Calculated properties

The (110) surface of NaCuC2 [P4/mmm] (10.5 Å film) was studied in PBEsol, where its ionization potential (IP) equals 5.19 eV.